compound; space group; system; theory; remark; EA [eV]
beta-GaAlO3; -; (100) face, 11.8 Å thick film; DFT-PBE; -; 3.84
Bi2SeTe2; R3m; sheet, 3 layers; DFT (LDA); doubtful; 5.70